Zn2SnO4 (P4122) with Mo on 12.5% of the Sn sites (1.5×10²¹ cm⁻³), periodic array of neutral dopants, at the undoped r2SCAN lattice, no spin-orbit coupling / r2SCAN meta-GGA (remark: not checked against measurements) / computed average majority-spin in-gap impurity band energy relative to the VBM 1.79 eV / computed E$_{min}$ − E$_{VBM}$ for the majority-spin impurity band in the gap 1.68 eV / computed upper edge of the majority-spin impurity band in the gap, measured from the valence band maximum 1.89 eV / fractional occupancy f of the majority-spin impurity band within the gap 100 % / Mo site-projected character of the majority-spin impurity band (IB) within the bandgap 73 % / contribution of the atoms neighboring Mo to the majority-spin in-gap impurity band 16 %
4H-SiC (P63mc) doped with 3.8×10²⁰ cm⁻³ Al (0.781% of the C sublattice), neutral dopant in a periodic supercell, quasi-cubic site with 4 Si neighbors, undoped r2SCAN lattice parameters, 3m site symmetry, without SOC / LAK on r2SCAN geometries (remark: not checked against measurements; another form is close in energy, and other methods may prefer it) / computed average majority-spin in-gap impurity band energy relative to the VBM 0.95 eV / computed E$_{min}$ − E$_{VBM}$ for the majority-spin impurity band in the gap 0.72 eV / computed upper edge of the majority-spin impurity band in the gap, measured from the valence band maximum 1.12 eV / fractional occupancy f of the majority-spin impurity band within the gap 100 % / Al site-projected character of the majority-spin impurity band (IB) within the bandgap 21 % / contribution of the atoms neighboring Al to the majority-spin in-gap impurity band 30 %
2H-MoS$_{2}$ (P63/mmc) substitutionally doped with iron to 7.7×10²⁰ cm⁻³ (4.17% of the molybdenum sites), no SOC, bulk layered, periodic neutral dopants at the undoped r2SCAN+rVV10 lattice constants, mm2 site / LAK on r2SCAN+rVV10 geometries (remark: not checked against measurements; another form is close in energy, and other methods may prefer it) / computed average majority-spin in-gap impurity band energy relative to the VBM 0.57 eV / computed E$_{min}$ − E$_{VBM}$ for the majority-spin impurity band in the gap 0.34 eV / computed upper edge of the majority-spin impurity band in the gap, measured from the valence band maximum 0.80 eV / fractional occupancy f of the majority-spin impurity band within the gap 0.0 % / Fe site-projected character of the majority-spin impurity band (IB) within the bandgap 34 % / contribution of the atoms neighboring Fe to the majority-spin in-gap impurity band 33 %
c-BN:Cd (F-43m) with Cd_B on 1.56% of B sites, 1.3×10²¹ cm⁻³, periodic charge-neutral doping, pristine r2SCAN lattice constants, SOC not included / TASK on r2SCAN geometries (remark: not checked against measurements; the valence band edge is ill-defined) / computed average majority-spin in-gap impurity band energy relative to the VBM 0.40 eV / computed E$_{min}$ − E$_{VBM}$ for the majority-spin impurity band in the gap 0.29 eV / computed upper edge of the majority-spin impurity band in the gap, measured from the valence band maximum 0.52 eV / fractional occupancy f of the majority-spin impurity band within the gap 100 % / Cd site-projected character of the majority-spin impurity band (IB) within the bandgap 18 % / contribution of the atoms neighboring Cd to the majority-spin in-gap impurity band 39 %
GaAlAs$_{2}$ (P-4m2) with a substitutional C concentration of 6.8×10²⁰/cm³ (6.25% of Ga lattice sites), ordered alloy, periodic dopants in charge state q = 0, undoped lattice parameters from r2SCAN, w/o SOC / r2SCAN meta-GGA (remark: not checked against measurements) / computed average majority-spin in-gap impurity band energy relative to the VBM 1.04 eV / computed E$_{min}$ − E$_{VBM}$ for the majority-spin impurity band in the gap 0.51 eV / computed upper edge of the majority-spin impurity band in the gap, measured from the valence band maximum 1.19 eV / fractional occupancy f of the majority-spin impurity band within the gap 73 % / C site-projected character of the majority-spin impurity band (IB) within the bandgap 20 % / contribution of the atoms neighboring C to the majority-spin in-gap impurity band 35 %
3C polytype of SiC (F-43m) in which vanadium substitutes for 1.56% of the silicon atoms (7.6×10²⁰ dopants per cm³), without spin-orbit coupling, r2SCAN cell size and shape kept as before doping, periodically spaced neutral dopants, local point group -42m / LAK on r2SCAN geometries (remark: not checked against measurements; another form is close in energy, and other methods may prefer it) / computed average majority-spin in-gap impurity band energy relative to the VBM 1.20 eV / computed E$_{min}$ − E$_{VBM}$ for the majority-spin impurity band in the gap 1.14 eV / computed upper edge of the majority-spin impurity band in the gap, measured from the valence band maximum 1.25 eV / fractional occupancy f of the majority-spin impurity band within the gap 100 % / V site-projected character of the majority-spin impurity band (IB) within the bandgap 82 % / contribution of the atoms neighboring V to the majority-spin in-gap impurity band 4 %
SiGe (space group F-43m) doped with 3.7×10²⁰ cm⁻³ Mn occupying 1.56% of the Si sublattice, ordered alloy, periodic dopants in charge state q = 0, undoped lattice parameters from r2SCAN, w/o SOC / TASK on r2SCAN geometries (remark: not checked against measurements; its carriers are neither clearly free nor bound; the valence band edge is ill-defined) / computed average majority-spin in-gap impurity band energy relative to the VBM 0.26 eV / computed E$_{min}$ − E$_{VBM}$ for the majority-spin impurity band in the gap 0.05 eV / computed upper edge of the majority-spin impurity band in the gap, measured from the valence band maximum 0.46 eV / fractional occupancy f of the majority-spin impurity band within the gap 4 % / Mn site-projected character of the majority-spin impurity band (IB) within the bandgap 17 % / contribution of the atoms neighboring Mn to the majority-spin in-gap impurity band 29 %
F-43m phase of ZnTe with Ga-for-Zn substitution at 6.25% of the Zn positions (doping level 1.1×10²¹ cm⁻³), non-SOC calculation, ordered array of charge-neutral dopants, undoped r2SCAN+rVV10 cell parameters / HSE06 on r2SCAN geometries (remark: not checked against measurements; its carriers are neither clearly free nor bound) / computed average majority-spin in-gap impurity band energy relative to the VBM 1.75 eV / computed E$_{min}$ − E$_{VBM}$ for the majority-spin impurity band in the gap 1.39 eV / computed upper edge of the majority-spin impurity band in the gap, measured from the valence band maximum 1.80 eV / fractional occupancy f of the majority-spin impurity band within the gap 100 % / Ga site-projected character of the majority-spin impurity band (IB) within the bandgap 31 % / contribution of the atoms neighboring Ga to the majority-spin in-gap impurity band 51 %